First-principles data

According to r²SCAN, the H_i–N_i complex in wurtzite AlN (space group #186) (charge -2, Cs symmetry, local vibrational mode: the 3rd highest of 4) has a ν_harm of 1200 cm^-1 and a harmonic frequency calculated in the 72-atom host supercell with one k-point of 1198 cm^-1.

According to HSE, the point defect Si_N in beta-Si3N4 (on N bonded to 3 Si at 1.74 Å on average, magnetization 1 μB per cell at charge 0 and 0 μB per cell at charge -1, not the lowest-energy form at charge 0) (remark: one charge is never the lowest (negative U); from an extrapolated curve; such barriers missed their lab check, and real ones can be far lower) has an Eb,p (classical, CC diagram, q = -1 before capture) of 0.79 eV.

At the optB88-vdW//rev-vdW-DF2 level, NH3 adsorbed on Ru(0001) precovered with 1.3 dmpd per nm² (1.59 nm² cell, dmpd: 2,4-dimethylpentadienyl) (remark: the same calculation in rev-vdW-DF2 missed its lab check on clean surfaces; the clean surface's cell may differ in width) shows an E_ads − E_ads(clean surface), positive if weaker of 0.30 eV.

At the HISS level, an O vacancy near the interface of Al2O3 on Al0.25Ga0.75N(0001) (3.2 Å into the amorphous Al2O3 from interface 2, the N face, (000-1), of Al0.25Ga0.75N against Al2O3, at a site bonded to 3 Al, Fermi level at the VBM of Al0.25Ga0.75N, against O2 molecules) (remark: one site in one model; not checked against measurements) shows an E^f (q = +1) of 2.88 eV and an E^f (q = 0) of 6.91 eV.

At the PBE0-D3(BJ)//ωB97X-D3(BJ) level, the gas-phase dissociative electron attachment e⁻ + MoCp2Me → MoCpMe + Cp⁻ (remark: not checked against measurements) shows a minimum energy thermochemically required for the reaction at 0 K of 2.33 eV.

According to rev-vdW-DF2//r²SCAN+rVV10, the reaction RuCp2 → C10H9Ru* + H* (by C-H scission; RuCp2 = bis(cyclopentadienyl)ruthenium) on clean copper (111) surface (in-plane cell area 0.88 nm²) (remark: r2SCAN+rVV10 missed its lab check on barriers) has an Ea from the adsorbed state of 1.03 eV and an ETS relative to the separated reactants of 0.47 eV.

According to LAK on r²SCAN geometries, an In atom (bonded to 6 O; 3.52 Å from the defect) at an O vacancy (charge 0; the missing O was bonded to 3 In; nearest metals In at 1.9 Å, In at 2.0 Å, In at 2.3 Å, In at 3.5 Å and In at 3.8 Å) in amorphous In-Ga-Zn oxide (In:Ga:Zn = 10:1:1) (remark: such values missed their lab check, which had only other elements; a learned potential made the glass; it may ionize in a larger cell) has a ¹¹⁵In quadrupolar coupling constant C_Q of -64 MHz.

According to HSE, V_N near the interfaces of Si3N4 on polar-terminated GaN (d = 3.3 Å from interface 2 into GaN, (000-1) N-face of GaN abutting Si3N4, NN: 4 Ga) (remark: one site in one model; this method missed its lab check) has a defect effective U parameter centered on charge state +2 of -0.05 eV, a defect effective U parameter centered on charge state +1 of 2.28 eV and a defect effective U parameter centered on charge state 0 of 0.07 eV.

According to rev-vdW-DF2, free-standing 2H-MoS2 ML with Nb at one Mo site and an H atom adsorbed beside it has a ground-state charge for electron chemical potential at midgap of 0.00 e.

At the LAK on r²SCAN geometries level, a Zn atom (bonded to 5 O; 3.74 Å from the defect) at interstitial H (charge -1; as H on metal; nearest metals In at 1.9 Å, In at 1.9 Å, Ga at 2.7 Å, Zn at 3.0 Å and Zn at 3.0 Å) in amorphous indium gallium zinc oxide with an atomic ratio of In:Ga:Zn = 3:1:1 (remark: such values missed their lab check; a learned potential made the glass; usually not the lowest form at this charge; includes a lasting rearrangement of the glass) shows a ⁶⁷Zn quadrupolar coupling constant C_Q of -21.1 MHz.

At the r²SCAN-D4//ωB97X-D3(BJ) level, the reaction C2H5F(g) → C2H5(g) + F(g) (parent molecule: fluoroethane) (remark: not checked against measurements) shows a D_0 of 4.63 eV.

According to harmonic transition-state theory on r²SCAN+rVV10//rev-vdW-DF2, the reaction Ti(N(CH3)2)4* → Ti(CH3NCH2)(N(CH3)2)3* + H* on Si-terminated C49-TiSi2(021) (axes a < c < b) (remark: the same calculation in rev-vdW-DF2 missed its lab check on barriers) has a lg(k_fwd/s⁻¹) at 200 °C of 3.0, a lg(k_fwd/s⁻¹) at 300 °C of 4.8, a lg(k_fwd/s⁻¹) at 400 °C of 6.1, a log₁₀(k_−1/s⁻¹), reverse step, per site with θ = 1 for each reacting adsorbate, T = 300 °C of -3.4 and a log10 of the reactive sticking probability at 300 °C of -1.8.

According to RPBE on rescaled PBEsol geometries, the solute In on the (111) surface of Pd (space group Fm-3m) (unreconstructed, with the A step (close-packed, with a square microfacet), on the vicinal (557) surface with terraces 13.4 Å wide, one In per 8.2 Å of step, relative to In in place of a top-layer Pd atom in the terrace's middle) (remark: not checked against measurements) has a relative energy of the solute on a step-edge Pd lattice site of 0.04 eV, a site energy E_site of an impurity substituting for an outermost-layer Pd atom at the bottom of the step of 0.07 eV, a site energy as a step-attached adatom (extra Pd atom referenced to the bulk) of 0.28 eV and a site energy as a terrace adatom (extra Pd atom referenced to the bulk) of 0.88 eV.

At the r²SCAN-D4//ωB97X-D3(BJ) level, the reaction BiF4(g) → BiF3(g) + F(g) (remark: not checked against measurements) shows a D_0 of 1.27 eV.

At the LDA level, P21/c HfO2 with 6.25% of the cations replaced by Ce (in-plane lattice fixed to the polar phase's (111) plane at +3% biaxial strain, most stable orientation of this phase, one Hf30Ce2O64 special quasirandom structure) (remark: not checked against measurements) shows a shortest axis of the pseudocubic unit cell of 4.941 Å, an intermediate pseudocubic lattice constant of 5.093 Å and a largest of the three pseudocubic cell lengths of 5.307 Å.

According to harmonic transition-state theory on r²SCAN+rVV10//rev-vdW-DF2, the reaction Co(Me-amd)2* → Co(Me-amd)* + Me-amd* on Si-terminated CoSi2(111) (Me-amd: N,N'-dimethylacetamidinate) (remark: the same calculation in rev-vdW-DF2 missed its lab check on barriers; may be bound too weakly, as this method favours another spin; no saddle, as the path falls straight to the products) has a lg(k_fwd/s⁻¹) at 200 °C of 12.0, a lg(k_fwd/s⁻¹) at 300 °C of 11.9, a lg(k_fwd/s⁻¹) at 400 °C of 11.9, a log₁₀(k_−1/s⁻¹), reverse step, per site with θ = 1 for each reacting adsorbate, T = 300 °C of 1.4 and a log10 of the reactive sticking probability at 300 °C of 0.0.

At the r²SCAN level, SiO2 (space group P3121) (α-quartz structure, in tension along [0001], other stresses relaxed) (remark: past the first instability in r2SCAN) shows an E_strain at tensile strain ε = 47.5% of 1146.6 meV/atom.

At the LC-ωPBE level, near-interface Si dangling bond (back bonds: 2 Si, 1 O) in HfO2 on Si(001) (0.6 Å into the Si from interface 2, the lower (001) face of Si against HfO2, total charge 0, reaction: Si• + H2 → Si-H + H) (remark: one path at one site in one model; the released atom ends up bonded, not free; the same calculation in HSE06 missed its lab check) shows an Ea (forward) of 0.72 eV, a barrier height for the reverse reaction of 0.63 eV and a reaction energy of 0.09 eV.

At the RPBE//rev-vdW-DF2 level, the dissociation of adsorbed Al(CH3)F into adsorbed Al(CH3) and F on Mo(111) (remark: this method puts whole depositions too far uphill) shows a reaction energy with each species adsorbed separately of 0.23 eV.

According to r²SCAN, wurtzite-structure AlN containing 16.7 at.% zinc and 16.7 at.% titanium relative to total cations (film orientation (0001), +1% biaxial strain, Al32Zn8Ti8N48 simulation cell, one quasi-random structure) (remark: the same calculation in r2SCAN+rVV10 missed its lab check) has a thickness-extensional coupling factor squared, k_t² of 9.7 %.

At the r²SCAN + dilute-defect thermodynamics level, the point defect Ni_i in Al3Ni (space group #62) (remark: not checked against measurements) shows a low-T effective defect formation energy, E_f^eff, for the on-stoichiometry crystal of 1.20 eV.

At the HSE06-D3//r²SCAN+rVV10 level, acetic acid adsorbed on amorphous Si2N2O with 1.7 NH2, 3.4 OH and 3.4 NH per nm² (coverage 0.85 per nm², intact) (remark: not checked against measurements; one small patch, and a learned potential made the glass; the surface is metastable, as it has a lower form) shows an adsorption energy (negative if bound) of -1.03 eV.

According to ωB97M-V/C-PCM//B3LYP-D4 with no outer waters and a literature proton hydration energy, the ionization of [TiO(HPO4)(H2O)4] in water to its conjugate base [Ti(HPO4)(OH)3(H2O)2]⁻ and H⁺ (ligand, in any protonation state: phosphate) (remark: the same calculation in ωB97M-V/SMD missed its lab check) has a pK_a at 25 °C of -4.1.

According to r²SCAN, an O atom (bonded to 2 In and 1 Ga; 2.67 Å from the defect) at an O vacancy holding one H (charge +1; as H on metal; the missing O was bonded to 1 In, 2 Ga and 1 Zn; nearest metals Ga at 1.8 Å, Zn at 2.1 Å, In at 2.3 Å, Ga at 2.3 Å and Ga at 3.4 Å) in non-crystalline InGaZnO4 (remark: not checked against measurements; a learned potential made the glass; without the cell's charged background, about 0.2 eV higher per unit of positive charge; with the core hole its sign may differ) has an initial-state O 1s binding energy relative to the average for oxygen in the defect-free film of -0.22 eV and an initial-state contribution to the O 1s binding energy shift, referenced to the same atom with no defect present of -0.07 eV.